Simulation summary

compound, case, theory, remark, quadrupolar coupling C_Q(²H) [MHz], EFG tensor asymmetry
amorphous InGaZnO4 of low density (5.24 g/cm³), "H atom (of a hydroxyl; nearest O at 0.967 and 2.70 Å; its O has Ga at 1.93 Å (which has 4 O), In at 2.36 Å (6 O), Zn at 2.44 Å (5 O)) at interstitial H (charge +1; as a hydroxyl; nearest metals Ga at 2.5 Å, Zn at 2.7 Å, In at 2.9 Å, Ga at 3.0 Å and In at 3.0 Å)", LAK on r2SCAN geometries, "such values missed their lab check, which had only other elements; a learned potential made the glass", 0.302, 0.02